Computed values

crystal & symmetry & functional & result \\
\hline
MgNiTiO(PO4)2 & Pnma & r²SCAN+U & hole eff. mass (b direction) 2.2 m₀; hole mass along the a-axis 19 m₀; effective hole mass along the crystallographic c axis 28 m₀ \\
Hf6CrSn2 & P-62m & r²SCAN & volume per atom 21 A^3/atom \\
intermetallic Ti$_{3}$Ru$_{4}$In & R$\bar{3}$m, No. 166 & r²SCAN & ε$_{1}$ at 633 nm 24; absorptive part ε$_{2}$ of the complex permittivity for 633 nm light 35 \\
SrNiCu3 & Cmcm & r²SCAN & modulus of the nickel nuclear quadrupole coupling e²Qq/h 3.41 MHz; max. NQR freq. (Ni) 1.74 MHz \\
Ba$_{8}$Cu$_{8}$O$_{19}$ (barium copper oxide) & P1, No. 1 & r²SCAN & average Bader volume per Ba atom 23.5 Å^3; average Bader volume per Cu atom 10.1 Å^3; average Bader volume per O atom 13.0 Å^3 \\
CaZn$_{3}$Sb$_{3}$ (calcium zinc antimonide) & P6$_{3}$/m, No. 176 & r²SCAN+rVV10 & average Bader volume per Ca atom 15.6 Å^3; average Bader volume per Zn atom 18.1 Å^3; average Bader volume per Sb atom 38.6 Å^3 \\
Ba$_{3}$Al$_{3}$Si$_{2}$ (barium aluminum silicide) & Cmcm, No. 63 & r²SCAN & mean imaginary part of the interband dielectric function from 800 to 2500 nm 19 \\
Sc$_{2}$NiPt$_{3}$Si$_{4}$ (scandium nickel platinum silicide) & P$\bar{4}$m2, No. 115 & r²SCAN & E$_{f}$ -1.0 eV/atom \\
C12H10N2O7S2Zn2 & P-1 & r²SCAN+rVV10 & elastic tensor component C$_{45}$ -4.7 GPa; elastic tensor component C$_{46}$ -4.0 GPa; elastic tensor component C$_{56}$ 2.2 GPa \\
intermetallic MnRuPtZn & F$\bar{4}$3m, No. 216 & r²SCAN with spin–orbit coupling & magnetic anisotropy energy density 5.39 MJ/m³; MCA energy 1.9 meV per magnetic atom \\
intermetallic TaRhPt$_{4}$ & C2/m, No. 12 & r²SCAN & elastic tensor component C$_{46}$ -30.9 GPa \\
Y$_{3}$Sb$_{2}$As & I4/mmm, No. 139 & r²SCAN+rVV10 & centre of gravity of the occupied As 4s states with respect to the Fermi energy -10.44 eV; As 4p PDOS per atom integrated over occupied states 4.0; centre of gravity of the occupied As 4p states with respect to the Fermi energy -2.35 eV \\